Computed values

Q: What does LDA give for the (010) surface of marcasite FeTe2 in Pnnm (18.8 Å film) (remark: doubtful)?
A: The electron work function is 5.00 eV.

Q: What does r2SCAN+rVV10 give for a sheet of NbMoS4 in Cm (2 layers)?
A: The electron work function is 6.22 eV.